Within RPBE//rev-vdW-DF2, AlI₃/θ-CuAl₂(001) (Al-terminated) (remark: the same calculation in rev-vdW-DF2 missed its lab check; some starts fell apart, so it may be short-lived) is found to have an E_ads (negative if bound) of -1.30 eV and a formation energy referenced to solid Al and gas-phase HI and H₂ of -3.97 eV.

Within RPA+rSE@PBEsol//r2SCAN+rVV10, H2O adsorbed on Si(111), with one Cl on each top Si atom (coverage 0.87 per nm², intact) (remark: not checked against measurements) is found to have an adsorption energy E_ads (negative = exothermic) of -0.14 eV.

Within ωB97M-V//r2SCAN+rVV10, HfBr₄ on α-cristobalite SiO₂(101) with 4.9 single silanols per nm² (non-dissociative adsorption, θ = 0.61 nm⁻²) (remark: the same calculation in r2SCAN+rVV10 missed its lab check) is found to have an adsorption energy E_ads (negative = exothermic) of -1.20 eV.

AlMe2Cl adsorbed on hydroxylated wurtzite ZnO(0001), with 5.6 bridging OH per nm² (coverage 0.92 per nm², intact) was studied in rev-vdW-DF2//r2SCAN+rVV10 (remark: not checked against measurements; the slab has an unscreened polarization field; counts from the monomer, though the vapour can be largely dimers; at best metastable, as a reacted form is lower in r2SCAN+rVV10; a bond of the surface opens), where its adsorption energy E_ads (negative = exothermic) equals -2.78 eV.

acetic acid adsorbed on bare Ge(100), with buckled dimers (p(2×2)) (non-dissociative adsorption, θ = 0.78 nm⁻²) was studied in ωB97M-V//r2SCAN+rVV10 (remark: the same calculation in r2SCAN+rVV10 missed its lab check), where its adsorption energy E_ads (negative = exothermic) equals -1.01 eV.

Within RPBE-D3//r2SCAN+rVV10, EtOH adsorbed on bare α-Al2O3(0001) (non-dissociative adsorption, θ = 0.73 nm⁻²) is found to have an adsorption energy E_ads (negative = exothermic) of -1.53 eV.

SiMe2Cl2 adsorbed on bare NiSi(010), in the setting Pnma, whose b is the shortest axis (coverage 0.89 per nm², intact) was studied in r2SCAN+rVV10 (remark: not checked against measurements; the thin slab distorts; the surface is metastable, as it has a lower form; at best metastable, as a reacted form is lower in r2SCAN+rVV10), where its adsorption energy E_ads (negative = exothermic) equals -0.70 eV.

adsorbed TiBr₄ on the distorted bare c-TaN(100) surface (non-dissociative adsorption, θ = 0.65 nm⁻²) was studied in r2SCAN+rVV10 (remark: this method missed its lab check; the thin slab distorts; the surface is metastable, as it has a lower form), where its adsorption energy E_ads (negative = exothermic) equals -5.30 eV.

Within r2SCAN+rVV10//rev-vdW-DF2, CH₃CCH on Al/Sc-terminated Al₃Sc(111) (remark: the same calculation in rev-vdW-DF2 missed its lab check) is found to have an E_ads (negative if bound) of -2.37 eV and an E_form using CH₄ gas and H₂ gas as references of 2.94 eV.

Within vdW-DF2, BuPO3H2 adsorbed on TiN(111), with a full layer of NH in the places of the next N (non-dissociative adsorption, θ = 0.68 nm⁻²) (remark: not checked against measurements; an idealized termination) is found to have an adsorption energy E_ads (negative = exothermic) of -0.64 eV.

Al(C2H5)I2 adsorbed on Al-terminated Al3Ta(110) was studied in RPBE//rev-vdW-DF2 (remark: the same calculation in rev-vdW-DF2 missed its lab check), where its E_ads (negative if bound) equals -1.11 eV and its formation energy ΔEf with respect to solid aluminum and gaseous CH₄, HI and H₂ equals -1.43 eV.

NO on the Ru(0001) surface covered by one monolayer of H occupying fcc threefold hollows (non-dissociative adsorption, θ = 0.99 nm⁻²) was studied in RPBE (remark: not checked against measurements; a bond of the surface opens), where its adsorption energy E_ads (negative = exothermic) equals -0.79 eV.